r²SCAN predicts that Si_F in alpha-AlF3 has a distance from the Si atom to its nearest neighbour, Al (charge 0) of 2.30 Å, a displacement of the Si atom from the lattice site (charge 0) of 0.82 Å, a distance from the Si atom to its nearest neighbour, Al (charge -1) of 2.34 Å, a displacement of the Si atom from the lattice site (charge -1) of 1.08 Å, a distance from the Si atom to its nearest neighbour, Al (charge -2) of 2.28 Å and a displacement of the Si atom from the lattice site (charge -2) of 1.04 Å.